Within r2SCAN, Au1 Ga6 Sr1 [P4/mmm, no. 123] is found to have a formation energy of -0.4 eV per atom.
Within LDA, SrCuSeF [P4/nmm] is found to have an average electron effective mass of 0.22 m₀.
Within LDA, C2H8N2 [P21/c] (at 3 GPa) (remark: doubtful) is found to have an orientationally averaged effective hole mass (harmonic average) of 1.030 m₀.
Within rev-vdW-DF2, Sc8 Se3 [R-3m, no. 166] is found to have a DOS near EF (about ±0.4 eV) of 1.158 states/eV per atom.